1. TaPdP₂ (Pnma, no. 62): DFT (r2SCAN) free-carrier plasma frequency 2.90 eV, rms Fermi velocity ⟨v_F²⟩^(1/2) 4.23 ×10⁵ m/s, λ × ρ0 28.2 ×10⁻¹⁶ Ω m², lowest plasma frequency ωp 2.42 eV, maximum plasma energy ħω_p 3.24 eV, best-axis ρλ 23.2 ×10⁻¹⁶ Ω m²
2. Ti₂RhPdCu₂Al₂ (P4̄m2, no. 115): DFT (r2SCAN) free-carrier plasma frequency 3.17 eV, rms Fermi velocity ⟨v_F²⟩^(1/2) 2.92 ×10⁵ m/s, λ × ρ0 14.8 ×10⁻¹⁶ Ω m², lowest plasma frequency ωp 3.14 eV, maximum plasma energy ħω_p 3.19 eV, best-axis ρλ 14.5 ×10⁻¹⁶ Ω m²
3. ZrNi₄Ge₂ (P4₂/mnm, no. 136): DFT (r2SCAN) free-carrier plasma frequency 3.03 eV, rms Fermi velocity ⟨v_F²⟩^(1/2) 2.52 ×10⁵ m/s, λ × ρ0 14.5 ×10⁻¹⁶ Ω m², lowest plasma frequency ωp 2.89 eV, maximum plasma energy ħω_p 3.30 eV, best-axis ρλ 12.6 ×10⁻¹⁶ Ω m²
4. LaIn₂Ge (P4/mmm, no. 123): DFT (r2SCAN) free-carrier plasma frequency 5.89 eV, rms Fermi velocity ⟨v_F²⟩^(1/2) 8.51 ×10⁵ m/s, λ × ρ0 13.3 ×10⁻¹⁶ Ω m²